Formula	Symmetry	Case	Functional	Result
PtCoNi2Si4	Pm	on the lattice of PtPdNi2Si4	r²SCAN	DOS near EF (about ±0.2 eV) 0.289 states/eV per atom
SnBiAuTe4	-	atomically thin sheet	PW91	DOS near EF (about ±0.2 eV) 0.696 states/eV per atom
AuZn	Pm-3m	on the lattice of MnZn	BLYP	DOS near EF (about ±0.2 eV) 0.225 states/eV per atom; average Fermi velocity 14.96 10⁵ m/s
Fe3ZnC	Pm-3m	+0.8% biaxial strain in the (001) plane	r²SCAN	DOS near EF (about ±0.2 eV) 0.779 states/eV per atom; spin polarisation of the electronic states near the Fermi level -61.69 %; maximum local spin moment 2.462 Bohr magnetons
AuNi2Sn	Fm-3m	-	LDA (VWN)	DOS near EF (about ±0.2 eV) 0.520 states/eV per atom; average Fermi velocity 6.723 10⁵ m/s
HS	Fm-3m	-	r²SCAN	DOS near EF (about ±0.2 eV) 0.446 states/eV per atom; average Fermi velocity 9.049 10⁵ m/s
CoNiSi4	P4/mmm	-0.8% uniaxial strain along [100]	GGA-PBEsol	DOS near EF (about ±0.2 eV) 0.177 states/eV per atom; total energy per atom referenced to zero strain 0.668 meV atom⁻¹; applied uniaxial stress (σ > 0 for tension) -2.022 GPa
Mn2Ir4HgGe	R-3m	+3% biaxial strain in the (0001) plane	GGA-PBE	DOS near EF (about ±0.2 eV) 0.624 states/eV per atom; spin polarisation of the electronic states near the Fermi level 84.54 %; maximum local spin moment 3.489 Bohr magnetons; total energy per atom referenced to zero strain 29.20 meV atom⁻¹; mean in-plane stress (negative in compression) 10.03 GPa
Au3Ag2Cu2Sn2	P3m1	-	GGA-PBEsol	DOS near EF (about ±0.2 eV) 0.264 states/eV per atom
Cr3CN2	Immm	-	SCAN	DOS near EF (about ±0.2 eV) 0.550 states/eV per atom; spin polarisation of the electronic states near the Fermi level 62.88 %; maximum local spin moment 2.458 Bohr magnetons
ScCo3B2	P6/mmm	+0.75% biaxial strain in the (11-20) plane	GGA-PBE	DOS near EF (about ±0.2 eV) 0.573 states/eV per atom; total energy per atom referenced to zero strain 1.614 meV atom⁻¹; mean in-plane stress (negative in compression) 3.246 GPa
L12 Pt3Ag	Pm-3m	-	GGA-PBEsol	DOS near EF (about ±0.2 eV) 0.874 states/eV per atom; shear modulus (VRH average) 75.07 GPa; Hill Young's modulus EH 204.1 GPa; C11 308.0 GPa; C12 208.8 GPa; C44 99.15 GPa
Pb2ZrNbO6	P4/mmm	+2% biaxial strain in the (001) plane, other dimensions held	GGA-PBEsol	DOS near EF (about ±0.2 eV) 0.460 states/eV per atom; total energy per atom referenced to zero strain 13.65 meV atom⁻¹; mean in-plane stress (negative in compression) 7.690 GPa
PtSiCSn	P3m1	on the lattice of GeSiCSn	rev-vdW-DF2	DOS near EF (about ±0.2 eV) 0.321 states/eV per atom
TaNb3C2N2	I4/mmm	-1.5% biaxial strain in the (001) plane	GGA-PBEsol	DOS near EF (about ±0.2 eV) 0.388 states/eV per atom; mean in-plane stress (negative in compression) -13.52 GPa
Pt3PdGeSi3	Pm	+3% biaxial strain in the (010) plane	GGA-PBE	DOS near EF (about ±0.2 eV) 0.281 states/eV per atom; total energy per atom referenced to zero strain 15.42 meV atom⁻¹; mean in-plane stress (negative in compression) 4.677 GPa